Simulation summary

Task: estimate the rev-vdW-DF2 result for an ordered monolayer of the phosphonic acid C8H19O3P (R-PO(OH)2 → RPO3H* + ½ H2, R = octyl) on bare WC(0001), ending in W (3.9 molecules per nm², 2 per cell).
Answer: tail gauche bond count 0 per cell, average number of bonds formed with the substrate 3 per molecule and average O(molecule)–W(surface) bond distance 2.26 angstrom

Task: estimate the PBEsol on HSE06 geometries result for a Hf vacancy complexed with a W dopant on a Hf site in ZrHfO4 (Pc, No. 7) (polar orthorhombic phase, Hf and Zr in alternate (001) planes, charge -3, spin 1/2, about C1 symmetry, nucleus: Zr with 7 O at 2.04 to 2.27 Å, 3.49 Å from the atom with the most spin).
Answer: site spin magnetisation (Voronoi-cell integration) 0.008 electrons

Q: What does PBEsol ΔSCF on r2SCAN+rVV10 geometries give for a surface Hf atom (bonded to H and 6 O; 0.9 Å below the adsorbate-free surface's top heavy atom) beside intact adsorbed SiH(NMe2)3 on pristine (-111) facet of m-HfO2 (at a coverage of 0.76/nm²) (remark: its lab check passed, but had no case like this; its calibration, in a metal, may not carry over; less sure for a transition metal in a compound)?
A: The Hf 4f7/2 core ionization energy (relative to the vacuum level of the surface with no adsorbate, calibrated using one experimental peak) is 20.92 eV.

Task: estimate the HISS result for interstitial O near the interface of monoclinic HfO2(001) on amorphous SiO2 (2.2 Å into the monoclinic HfO2 from interface 1, bonded to 2 Hf + 1 O at charge +2, bonded to 2 Hf + 1 Si at charge -2) (remark: one site in one model; a metastable level in HSE06; the defect moves or rebonds away from this site; not converged with the cell's size; its depth differs with its charge; the same calculation in HSE06 missed its lab check).
Answer: ε(0/-1) − E_VBM (monoclinic HfO2) 3.07 eV and ε(-1/-2) − E_VBM (monoclinic HfO2) 2.09 eV

Task: estimate the G0W0@ωB97X-D3(BJ)//ωB97X-D3(BJ) result for gaseous MgH(NEtMe) (name: (ethylmethylamido)hydridomagnesium) (remark: not checked against measurements).
Answer: electron binding energy of occupied level 2, numbered downward from the highest with degenerate levels taken together 10.1 eV, electron binding energy of occupied level 3, numbered downward from the highest with degenerate levels taken together 11.2 eV, electron binding energy of occupied level 4, numbered downward from the highest with degenerate levels taken together 12.3 eV, electron binding energy of occupied level 5, numbered downward from the highest with degenerate levels taken together 12.8 eV, electron binding energy of occupied level 6, numbered downward from the highest with degenerate levels taken together 13.6 eV and electron binding energy of occupied level 7, numbered downward from the highest with degenerate levels taken together 14.3 eV

Q: What does r2SCAN ΔSCF on r2SCAN+rVV10 geometries give for a surface O atom (bonded to N of the adsorbate; 1.7 Å above the adsorbate-free surface's top heavy atom) beside reacted NF3 (split into NO (with O from the slab, on O) and 3 × F (on In)) on bare (111) surface of cubic bixbyite In2O3 (at a coverage of 0.56/nm²) (remark: its lab check passed, but had no case like this; other products may be lower; less sure, as electrons probably drifted into a level that the hole pulls down)?
A: The O 1s core ionization energy (relative to the vacuum level of the surface with no adsorbate, calibrated using one experimental peak) is 538.68 eV, the O 1s chemical shift referenced to the substrate's own O 1s line is 3.74 eV and the final-state (screening) contribution to the O 1s binding energy shift from the substrate line is 0.78 eV.

Q: What does r2SCAN+rVV10 give for the Au(001)/PbTiO3(001)/SrRuO3(001) capacitor, listed top to bottom, with SrO-ended SrRuO3 and tetragonal P4mm PbTiO3, in short circuit (17 cation planes thick, ending in TiO2, cubic perovskite SrRuO3 and fcc Au strained to fit the film, abrupt single-domain model, polarized away from the top interface, reached by spontaneous reversal from the opposite polarity, planes counted from the interface that the polarization points away from) (remark: not checked against measurements; the top electrode is strained by up to 5.7%)?
A: The out-of-plane polar off-centering of cations relative to anions in cation plane 7 is 0.23 angstrom, the out-of-plane polar off-centering of cations relative to anions in cation plane 8 is 0.28 angstrom, the out-of-plane polar off-centering of cations relative to anions in cation plane 9 is 0.23 angstrom, the out-of-plane polar off-centering of cations relative to anions in cation plane 10 is 0.28 angstrom, the out-of-plane polar off-centering of cations relative to anions in cation plane 11 is 0.23 angstrom and the out-of-plane polar off-centering of cations relative to anions in cation plane 12 is 0.28 angstrom.

Task: estimate the DFT (r2SCAN) result for interstitial H near the interface of Al2O3 on In-terminated InP(001) (1.5 Å into the InP from interface 2, the lower cation-terminated (001) face of InP against Al2O3, bonded to 1 P at charge +1, bonded to 2 In at charge -1) (remark: one site in one model; the same calculation in HSE06 missed its lab check).
Answer: effective U for charge state 0 -0.20 eV